Calculated properties

When intact adsorbed tBuNH2 on amorphous HfO2 with 6.7 OH per nm² (coverage 0.84 per nm²) is calculated with r2SCAN on r2SCAN+rVV10 geometries (remark: one small patch, and a learned potential made the glass), the adsorbate-induced vacuum level shift relative to the adsorbate-free surface is -0.38 eV. When the adsorbed product of the step O-H* + VO(OiPr)3 → O-VO(OiPr)2* + iPrOH on hydroxylated α-Al₂O₃(0001) surface with 15.3 bridging OH groups per nm² (coverage 0.73 per nm²) is calculated with r2SCAN on r2SCAN+rVV10 geometries (remark: the product may have lower forms), the adsorbate-induced vacuum level shift relative to the adsorbate-free surface is -0.11 eV. We ran r2SCAN on r2SCAN+rVV10 geometries on the adsorbed product of the step Si-H* + Sb(OEt)3 → Si-Sb(OEt)2* + EtOH on Si(100)-(2×1), with one H on each dimer atom (coverage 0.85 per nm²) (remark: the product may have lower forms) and found that its adsorbate-induced vacuum level shift relative to the adsorbate-free surface is -0.19 eV.